Within r²SCAN, a thin (001)-oriented layer of NiBiSe (about 9 Å thick, with As for the outermost Bi) is found to have a work function of 4.8 eV.
The (11-20) surface of V4InAlC2 in P-6m2 (7.3 Å film) was studied in GGA-PBEsol, where its work function equals 3.9 eV.
Within r²SCAN+rVV10, LiNbFeSn (110) in F4̄3m (4.3 Å film) is found to have a work function of 3.6 eV.
I substituting for Se (site 1 of 8) in a sheet of HfTa2TiSe8 (1 in 32) was studied in GGA-PBEsol (remark: doubtful), where its work function equals 5.1 eV.
The (100) surface of Ta8Sn in I4/mmm (14.7 Å film) was studied in GGA-PBEsol, where its work function equals 4.2 eV.
BaIrNiAs₂ (100) in I4̄m2 (8.0 Å film) was studied in HSE (remark: doubtful), where its work function equals 3.4 eV.
Within LDA+SOC, TiAu₂Cu (110) in P4/mmm (4.2 Å film) is found to have a work function of 4.8 eV.
Within HSE, Sc₃Hf₂ZrN₆ (010) in C2/m (9.5 Å film) (remark: doubtful: the k-mesh, or the interpolation on it, may be too coarse) is found to have a work function of 2.7 eV.
SrPtAl₂ (112̄0) in R3̄m (10.8 Å film) was studied in r²SCAN, where its work function equals 3.7 eV.
TaCoAl₂ (110) in P4/mmm (8.0 Å film) was studied in HSE (remark: doubtful), where its work function equals 4.5 eV.
Within r²SCAN+SOC, TiNb₃CN₃ (112̄0) in R3m (7.7 Å film) is found to have a work function of 3.5 eV.
Within mBEEF, BaPt₄B₄ (001) in I4/m (7.0 Å film) (remark: doubtful: the cells may differ in a second way, such as a distortion that only some of them made, so their differences needn't come from the stated change) is found to have a work function of 3.9 eV.
L10 NiFe (110) in P4/mmm (3.5 Å film) was studied in r²SCAN+rVV10, where its work function equals 4.6 eV.
PtGaGe (110) in F4̄3m (6.3 Å film) was studied in r²SCAN+SOC, where its work function equals 4.7 eV.
Within GGA-PBEsol, TiPdP (001) in Pnma (3.6 Å film) is found to have a work function of 3.5 eV.
Os₂B₃ (101̄0) in P6₃/mmc (7.6 Å film) was studied in DFT-LDA, where its work function equals 5.5 eV.